DFT results

Calculations on a slab model of the monoclinic Hf₀.₅Zr₀.₅O₂ (1̄11) surface (P21/c, free-standing, 6 cation layers) (Hf–Zr alternating planes, no adsorbates, 1 Mg_Hf + 1 V_O / 44 Å², dopants in the outermost cation layer) with r2SCAN+rVV10 (remark: not checked against measurements; the k-mesh can miss a band edge) yield a vacuum level on the side nearer the dopants minus the valence band edge energy of 6.57 eV, an ionization potential on the side away from the dopants of 6.83 eV, an electron affinity (EA) at the face closest to the dopants of 2.62 eV, an electron affinity χ on the far side of the film of 2.88 eV and a theoretical band gap Eg (counting any surface states) of 4.0 eV.